Calculated properties

CoNiSi$_2$ [Pmm2, #25], (110)-oriented surface, 8.6 Å thick by PBEsol → average DOS within approximately ±0.2 eV of the Fermi level 0.548 states/eV per atom, maximum spin magnetic moment on a single atom 0.000 μ_B
GeSi$_3$ [C2/m, #12], (001)-oriented surface, film thickness: 13.4 Å, termination: H by PET-MAD-S 1.6 (machine-learned potential) → surface formation energy with respect to the bulk and H$_2$ molecules 0.599 J m-2
Si$_3$Ge$_2$Sn [P3m1, #156] by PET-OMAD-S (machine-learned potential) → cell volume per atom 23 Å³/atom
AuCdSb [F$\bar{4}$3m, #216] by PET-OMat-S (machine-learned potential) → formation energy from the elements 0.0 eV per atom
CsCl-type CoTi, point defect Zn$_{\mathrm{Ti}}$, 1/16 substitution by PET-OMat-S (machine-learned potential) → ΔE$_{sub}$ 0.1 eV
Sc$_3$Ga$_2$N$_5$ [Immm, #71] by PBE → theoretical density 5.289 g/cc, average nearest-neighbour interatomic distance 2.171 Å, cell parameter a 3.126 Å, b-axis length 4.492 Å, cell length c 15.40 Å, average bond length from Ga to its 6 closest atoms 2.180 Å
GeSi7 [R3m], Mg substituting for Si (site 1 of 7), 1 in 28 by PBEsol → ΔE$_{sub}$ 1.6 eV
TiGeSi [C2/c] by PBE → cell volume per atom 15 Å³/atom
PdZnAl$_6$ [Pmmm, #47] by PBEsol → cell parameter a 2.860 Å, b-axis length 5.596 Å, cell length c 7.703 Å
SrAlGe [P$\bar{6}$m2, #187] by PBEsol → formation energy from the elements -0.5 eV per atom
InGaPAs [P3m1, #156] by PBE+D3(BJ) → cell volume per atom 24 Å³/atom
W$_3$Mo$_5$N$_8$ [P3m1, #156], point defect O$_{\mathrm{N}}$ (site 5 of 8), 4.17% O substitution by r²SCAN → cell parameter a 2.850 Å, cell length c 23.01 Å, average distance from the dopant site to its 6 nearest neighbors 2.239 Å, ΔV/V (per-atom volumes) 0.190 %
Pd$_2$Ni$_2$AuIn$_5$ [Pm, #6], point defect Mg$_{\mathrm{In}}$ (next to 1 Au, 5 In, 3 Ni and 2 Pd), 20% Mg substitution by LAK → average DOS within approximately ±0.4 eV of the Fermi level 0.455 states/eV per atom
HgZnSSe [P3m1, #156], point defect Bi$_{\mathrm{Zn}}$, 1/9 substitution by r²SCAN → calculated widest gap in the density of states around E$_F$ 0.607 eV, calculated energy gap between occupied and unoccupied states 0.000 eV
GeS$_2$ [P4$_2$/nmc, #137], 2D slab, thickness 1 layer by LDA → calculated minimum direct band gap 1.668 eV
TiNbB$_4$ [P$\bar{3}$m1, #164], point defect V$_{\mathrm{B}}$ (q = 0), 54 atoms per supercell, pure elements as reference by PBEsol → defect formation enthalpy ΔH$_f$ 1.6 eV
NiFe [P4mm, #99], (110)-oriented surface, 3.5 Å thick by MACE-MPA-0 (machine-learned potential) → γ$_{surf}$ 2.1 J m-2
InAlPSb [Pmm2], neutral Al-on-In antisite, 32-atom cell by PBE → mean radial displacement of the defect's first coordination shell (positive outward) -0.143 Å, largest displacement of a host atom 0.147 Å
HfMoAs$_2$ [Imm2, #44], point defect Se$_{\mathrm{As}}$ (next to 2 Hf and 4 Mo), 1/18 substitution by PBEsol → cell parameter a 3.347 Å, b-axis length 3.529 Å, cell length c 11.74 Å, average distance from the dopant site to its 6 nearest neighbors 2.629 Å, ΔV/V (per-atom volumes) 0.063 %
Si$_4$CGe$_3$ [Cm, #8], (010)-oriented surface, 7.3 Å thick by PBEsol → work function φ 4.9 eV
Pb3 S1 Se1 Te1 [P3m1], (11-20) surface plane, d$_{slab}$ = 4.3 Å by PBEsol → average nearest-neighbour interatomic distance 2.787 Å, slab thickness d between the centres of the outermost atoms 2.392 Å, closest atom–atom distance 2.692 Å
antifluorite Mg$_2$Si, point defect Li$_{\mathrm{i}}$ (q = 0), 24-atom simulation cell, Si-rich chemical potentials by PET-OMat-S (machine-learned potential) → defect formation enthalpy ΔH$_f$ 0.1 eV
wurtzite AlP [P6$_3$mc, #186], (11$\bar{2}$0)-oriented surface, 7.7 Å thick by PBE0@PBE → calculated E$_g$ 3.3 eV [observed: bulk AlP (zincblende, F-43m): band gap 2.43 eV (300 K, indirect)]
Zn$_2$ZrTiO$_6$ [C2/m, #12] by PBE0+D3(BJ)-ATM (remark: doubtful: it includes the strain energy of another functional's geometry) → energy relative to the composition-weighted average of ZnZrO$_3$ and ZnTiO$_3$ in their C2/m forms 24.81 meV atom⁻¹
Pd, (110)-oriented surface, 11.0 Å thick by PET-OMAD-S (machine-learned potential) → γ$_{surf}$ 1.9 J m-2 [observed: Pd (fcc, Fm-3m): mean surface energy 2.1 J/m²]
CaCdZn2O4 [Amm2] by PBEsol → effective mass of electrons 0.20 m0
beta-Sn$_3$N$_4$ by PBEsol → cell parameter a 8.832 Å, cell length c 3.435 Å, theoretical density 5.899 g/cc, average nearest-neighbour interatomic distance 2.030 Å, closest atom–atom distance 2.025 Å [observed: Sn3N4 (γ, spinel, Fd-3m): density 7.42 g/cm³]
Zr$_4$C$_3$N [Pm$\bar{3}$m, #221], point defect F$_{\mathrm{C}}$, 1/12 substitution by PBE → cell parameter a 4.691 Å, average distance from the dopant site to its 6 nearest neighbors 2.486 Å, ΔV/V (per-atom volumes) 0.602 %
chalcopyrite MgSiN$_2$ by MACE-MPA-0 (machine-learned potential) → formation energy from the elements -1.2 eV per atom
LaNbO4 [I41/a], (001) surface, 5.9 Å film by LDA → ionization energy 7.1 eV
CuInSTe [R3m, #160], (11$\bar{2}$0)-oriented surface, 4.2 Å thick by PBEsol → ionization energy 5.1 eV
MgCdSe$_2$ [I$\bar{4}$2d, #122], (110)-oriented surface, 8.5 Å thick by PBE → calculated minimum direct band gap 2.093 eV